With MPB, on r²SCAN with the gap of HSE06, we obtain for hexagonal CaLa₄O₁₃Si₃ [P6₃, hexagonal] a shortest wavelength with anomalous dispersion in a waveguide of 568 nm.

With r2SCAN, we obtain for Sr2Zn3In [Cm] a bulk modulus B0 of 38 GPa.

With r2SCAN, we obtain for tetragonal gallium vanadate (100) [I4̄, tetragonal] an IP of 8.6 eV.

With r2SCAN, we obtain for tetragonal Ni₄P₂Sc [P4₂/mnm, tetragonal] a mean atomic volume of 12 A^3/atom.

Calculations on orthorhombic O₄TiV [Amm2, orthorhombic] with r²SCAN+U yield a shear modulus of elasticity of 107 GPa and a Young modulus of 272 GPa.

With r2SCAN, we obtain for cubic BIr₃Sc [Pm3̄m, cubic] a calculated band gap Eg of 0.0 eV.

With r²SCAN+rVV10, we obtain for the (111) surface of Cu2MgIn2S5 [C2221] (remark: may be polar) a surface formation energy of 0.8 J/m2.

Calculations on the (112) surface of DyB2C2 [P4/mbm] with PBEsol yield a surface formation energy of 2.0 J/m2.

With r2SCAN, we obtain for Nb4InC2 [Cmcm] a formation enthalpy of -0.4 eV/atom.

With r²SCAN+rVV10, we obtain for monoclinic Cs₂GeTe₃ [C2/m, monoclinic] a net spin moment of 0.0 μB per atom.

With r2SCAN, we obtain for WC-type hafnium mononitride a site magnetic moment (max.) of 0.09 μ_B, a Js of 0.00 T, an absolute DOS spin polarization at EF of 0.00 % and an energetic preference for ferromagnetism over the lowest-lying alternative ordering of -17 meV per magnetic atom.

With DD-r²SCANH with spin-orbit coupling, we obtain for RbNaCd3O4 [Cm] a calculated band gap Eg of 2.5 eV.

With HSE06, we obtain for rhombohedral AsInSeZn [R3m, rhombohedral] a formation enthalpy of -0.6 eV/atom.

With r2SCAN, we obtain for Mo3B2 [P4/mbm] a relative spread of the superconducting gap over the Fermi surface (r2SCAN, with any SOC correction) of 24 %, a clean-limit London penetration depth (r2SCAN, with any spin-orbit correction) of 44 nm, a ξ0 (clean limit, r2SCAN + any SOC correction) of 71 nm, a r2SCAN λ⟨ω²⟩ with spin-orbit correction where applied of 727 meV² and a logarithmic average phonon frequency ω_log of 26.5 meV.

Calculations on L12 Pd₃Sn with r2SCAN yield a D_calc of 11.35 g/cc, a signed distance to the hull of all other phases (positive above) of -41 meV/atom, an energy of cohesion of 4.39 eV/atom and a DOS(EF) of 0.21 per eV per atom.

Calculations on rhombohedral C₂TaZr [R3̄m, rhombohedral] with isotropic Eliashberg theory in PBEsol yield an isotropic Migdal–Eliashberg critical temperature of 2.5 K.